Computed values

crystal; space group; system; theory; result
Mo2Ir5Pt; Amm2, no. 38; -; OFR2; "density of states within about 0.4 eV of the Fermi level 0.770 states/eV per atom; energy of mixing from MoIr3 and MoPt3 in the P63/mmc structure 29.57 meV/atom"
V8Ga4B3C; R3m, no. 160; -; DFT (PBEsol); "density of states within about 0.4 eV of the Fermi level 0.498 states/eV per atom; energy of mixing from V2GaC and V2GaB in the R3m structure -7.716 meV/atom"
Pd5Au2Cu; Pbam; -; HSE12s; density of states within about 0.4 eV of the Fermi level 0.521 states/eV per atom
alpha′-Ag3In; Pm-3m, no. 221; Mn_In, 1 in 8; r2SCAN meta-GGA; "density of states within about 0.4 eV of the Fermi level 0.304 states/eV per atom; spin polarisation near the Fermi level -4.74 %; net spin moment of the cell 4.481 μB; largest spin moment on one atom 4.501 μB"